[PBEsol+U] MgTiO3 (R3m): average electron effective mass = 0.43 mₑ